AsH3 on Si(110) terminated by one H atom per surface Si atom, coverage 0.80 per nm², intact by rev-vdW-DF2//r²SCAN+rVV10 (remark: not checked against measurements) -> adsorption energy, defined as E(adsorbate/surface) − E(surface) − E(free adsorbate) -0.15 eV
Ti(N(CH3)2)2Cl2 adsorbed on Si-terminated C54-TiSi2(111) precovered with 3.7 N(CH3)2 per nm², 1.36 nm² cell by r²SCAN+rVV10//rev-vdW-DF2 (remark: the same calculation in rev-vdW-DF2 missed its lab check on clean surfaces) -> energy of adsorption (negative = exothermic) -0.53 eV
CH3CH2OH on acac-precovered Rh(111) (1.9 acac/nm²), 1.57 nm² cell, acac: acetylacetonate by r²SCAN+rVV10//rev-vdW-DF2 (remark: the same calculation in rev-vdW-DF2 missed its lab check on clean surfaces; the slab's lower magnetic state isn't used) -> energy of adsorption (negative = exothermic) -1.12 eV
CoCl2 adsorbed on a silicon-terminated CoSi2(111) slab precovered with 9.0 chlorine atoms per nm², 1.12 nm² cell by rev-vdW-DF2 (remark: this method missed its lab check on clean surfaces; the surface itself rearranges; the layer rearranges into a higher form than its reference, and a lower one may exist; an adsorbed state may be short-lived; may include a further rebuilding of the surface) -> energy of adsorption (negative = exothermic) -0.99 eV, change in adsorption energy relative to the clean surface (positive = weaker binding) 2.56 eV
RuO4 adsorbed on an α-cristobalite SiO2(101) slab carrying 4.9 F per nm², coverage 0.61 per nm², intact by ωB97M-V//r²SCAN+rVV10 (remark: not checked against measurements) -> adsorption energy, defined as E(adsorbate/surface) − E(surface) − E(free adsorbate) -0.36 eV
Al(CH3)3 adsorbed on Al/Rh-terminated RhAl(110) precovered with 3.0 PF3 per nm², 1.01 nm² cell by optB88-vdW//rev-vdW-DF2 (remark: the same calculation in rev-vdW-DF2 missed its lab check on clean surfaces; a bond is so stretched that an adsorbate may be little more than its pieces; an adsorbed state may be short-lived) -> energy of adsorption (negative = exothermic) -1.26 eV, change in adsorption energy relative to the clean surface (positive = weaker binding) 0.17 eV
NH-precovered Mo(321) (10.8 NH per nm²) with adsorbed MoF6, 1.11 nm² cell by rev-vdW-DF2 (remark: this method missed its lab check on clean surfaces) -> energy of adsorption (negative = exothermic) -2.52 eV
CHF3 adsorbed on an amorphous HfO2 surface carrying 6.7 F per nm², coverage 0.84 per nm², intact by r²SCAN+rVV10 (remark: not checked against measurements; one small patch, and a learned potential made the glass; the surface is metastable, as it has a lower form) -> adsorption energy, defined as E(adsorbate/surface) − E(surface) − E(free adsorbate) -0.69 eV
SiMe3(NMe2) adsorbed on fluorinated wurtzite ZnO(0001), with 5.6 bridging F per nm², coverage 0.92 per nm², intact by r²SCAN+rVV10 (remark: not checked against measurements; the slab has an unscreened polarization field; a bond of the surface opens) -> adsorption energy, defined as E(adsorbate/surface) − E(surface) − E(free adsorbate) -1.54 eV
WF6 adsorption on fluorinated monoclinic ZrO2(001), bridging F coverage 7.5 nm⁻², coverage 0.93 per nm², intact by ωB97M-V//r²SCAN+rVV10 (remark: not checked against measurements) -> adsorption energy, defined as E(adsorbate/surface) − E(surface) − E(free adsorbate) -1.50 eV
CO2 on Si-terminated tetragonal WSi2(112) in the presence of preadsorbed oxygen (12.9 × 10¹⁴ atoms/cm²), 1.24 nm² cell by RPBE//rev-vdW-DF2 (remark: the same calculation in rev-vdW-DF2 missed its lab check on clean surfaces; the surface itself rearranges; the layer rearranges into a higher form than its reference, and a lower one may exist; may include a further rebuilding of the surface) -> energy of adsorption (negative = exothermic) 0.12 eV, change in adsorption energy relative to the clean surface (positive = weaker binding) 0.36 eV
Al(N(CH3)2)3 adsorbed on Al/Cu-terminated η2-CuAl(001) (axes b < c < a) by rev-vdW-DF2 (remark: this method missed its lab check) -> energy of adsorption (negative = exothermic) -3.02 eV, energy of formation from Al(s), CH4(g), NH3(g) and H2(g) 1.95 eV
Ni(tmeda)Cl2 adsorbed on Ni/Si-terminated NiSi(111) precovered with 3.9 I per nm², 1.54 nm² cell, tmeda: tetramethylethylenediamine by rev-vdW-DF2 (remark: this method missed its lab check on clean surfaces) -> energy of adsorption (negative = exothermic) -1.57 eV
NO adsorbed on Ir(111) precovered with 1.9 hfac per nm², 1.61 nm² cell, hfac: hexafluoroacetylacetonate by optB88-vdW//rev-vdW-DF2 (remark: the same calculation in rev-vdW-DF2 missed its lab check on clean surfaces) -> energy of adsorption (negative = exothermic) -2.04 eV
InMe3 adsorbed on Ge(100)-(2×1), with one SH and one H on each dimer, and every SH on the same side of the row, coverage 0.78 per nm², intact by r²SCAN+rVV10 (remark: not checked against measurements; at best metastable, as a reacted form is lower in r2SCAN+rVV10) -> adsorption energy, defined as E(adsorbate/surface) − E(surface) − E(free adsorbate) -0.75 eV
SiH3Cl adsorbed on a silicon-terminated NiSi2(111) slab precovered with 9.5 chlorine atoms per nm², 1.15 nm² cell by rev-vdW-DF2 (remark: this method missed its lab check on clean surfaces; the surface itself rearranges) -> energy of adsorption (negative = exothermic) -0.25 eV, change in adsorption energy relative to the clean surface (positive = weaker binding) 0.04 eV
Ni(PF3)4 adsorbed on the mixed aluminum/nickel-terminated (110) face of NiAl already covered with 7.3 CH3 species per square nanometer, 1.64 nm² cell by optB88-vdW//rev-vdW-DF2 (remark: the same calculation in rev-vdW-DF2 missed its lab check on clean surfaces) -> energy of adsorption (negative = exothermic) -0.70 eV, change in adsorption energy relative to the clean surface (positive = weaker binding) -0.07 eV
AlI3 adsorbed on Al/Co-terminated CoAl(110) precovered with 3.3 I per nm², 0.91 nm² cell by optB88-vdW//rev-vdW-DF2 (remark: the same calculation in rev-vdW-DF2 missed its lab check on clean surfaces) -> energy of adsorption (negative = exothermic) -2.68 eV
AlH2Cl adsorbed on Al/Cu-terminated θ-CuAl2(101) by optB88-vdW//rev-vdW-DF2 (remark: the same calculation in rev-vdW-DF2 missed its lab check) -> energy of adsorption (negative = exothermic) -1.48 eV, ΔEf (vs. Al(s), HCl(g), H2(g)) -1.87 eV
CF4 adsorption complex on clean Al(111), coverage 0.91 per nm², intact by vdW-DF2 (remark: the same calculation in r2SCAN+rVV10 missed its lab check) -> adsorption energy, defined as E(adsorbate/surface) − E(surface) − E(free adsorbate) -0.16 eV
CH2CNH adsorbed on Pt(111) by RPBE//rev-vdW-DF2 (remark: the same calculation in rev-vdW-DF2 missed its lab check) -> energy of adsorption (negative = exothermic) -0.91 eV, formation energy (gas-phase references: CH4, NH3, H2) 3.52 eV
O2 adsorbed on Ru(10-15) precovered with 1.2 dmbd per nm², 1.69 nm² cell, dmbd: 2,3-dimethylbutadiene by rev-vdW-DF2 (remark: this method missed its lab check on clean surfaces; an adsorbed state may be short-lived; it may split as it lands) -> energy of adsorption (negative = exothermic) -2.91 eV
GaN(10-10) with one OH on each top Ga and one H on each top N, with adsorbed CO, coverage 1.01 per nm², intact by HSE06-D3//r²SCAN+rVV10 (remark: not checked against measurements; at best metastable, as a reacted form is lower in r2SCAN+rVV10) -> adsorption energy, defined as E(adsorbate/surface) − E(surface) − E(free adsorbate) -0.23 eV
dicobalt hexacarbonyl tert-butylacetylene adsorbed on bare β-Ga2O3(010), coverage 0.73 per nm², intact by ωB97M-V//r²SCAN+rVV10 (remark: not checked against measurements; the surface is metastable, as it has a lower form) -> adsorption energy, defined as E(adsorbate/surface) − E(surface) − E(free adsorbate) -2.23 eV
chd adsorbed on Al/Ru-terminated RuAl(110), chd: 1,3-cyclohexadiene by rev-vdW-DF2 (remark: this method missed its lab check) -> energy of adsorption (negative = exothermic) -2.12 eV, E_form using CH4 gas and H2 gas as references 4.43 eV
SiMe3(NMe2) adsorbed on fluorinated anatase TiO2(001), with 4.7 terminal F per nm², coverage 0.78 per nm², intact by RPBE-D3//r²SCAN+rVV10 (remark: not checked against measurements; the real surface's reconstruction is left out) -> adsorption energy, defined as E(adsorbate/surface) − E(surface) − E(free adsorbate) -1.10 eV
GaMe3 adsorbed on GaAs(110), with one OH on each top Ga and one H on each top As, coverage 0.74 per nm², intact by HSE06-D3//r²SCAN+rVV10 (remark: not checked against measurements; the surface is metastable, as it has a lower form; at best metastable, as a reacted form is lower in r2SCAN+rVV10) -> adsorption energy, defined as E(adsorbate/surface) − E(surface) − E(free adsorbate) -1.10 eV
Mo((CH3)3CN)2(N(CH3)2)2 adsorbed on Si-terminated tetragonal MoSi2(112) precovered with 4.8 CH3 per nm², 1.65 nm² cell by RPBE//rev-vdW-DF2 (remark: the same calculation in rev-vdW-DF2 missed its lab check on clean surfaces) -> energy of adsorption (negative = exothermic) 0.37 eV
SiH3N(CH3)2 adsorbed on Si/Ti-terminated Ti5Si3(0001) by r²SCAN+rVV10//rev-vdW-DF2 (remark: the same calculation in rev-vdW-DF2 missed its lab check; run without spin, with rev-vdW-DF2's change with spin added; the program warned about an electronic state) -> energy of adsorption (negative = exothermic) -3.24 eV, formation energy ΔEf with respect to gaseous CH4, NH3, SiH4 and H2 -1.38 eV
cyclo[CH(SiH3)CHCHCHCH] adsorbate on Si-terminated ZrSi2(021), Miller indices for c < a < b by optB88-vdW//rev-vdW-DF2 (remark: the same calculation in rev-vdW-DF2 missed its lab check) -> energy of adsorption (negative = exothermic) -1.34 eV, formation energy (gas-phase references: SiH4, CH4, H2) 4.63 eV
Hf(NEtMe)4 adsorbed on bare hexagonal La2O3(0001), coverage 0.83 per nm², intact by rev-vdW-DF2//r²SCAN+rVV10 (remark: not checked against measurements) -> adsorption energy, defined as E(adsorbate/surface) − E(surface) − E(free adsorbate) -2.15 eV
acetic acid adsorbed on β-Si3N4(0001) with 6.0 Si-H and 6.0 NH per nm², coverage 0.67 per nm², intact by RPBE-D3//r²SCAN+rVV10 (remark: not checked against measurements) -> adsorption energy, defined as E(adsorbate/surface) − E(surface) − E(free adsorbate) -0.53 eV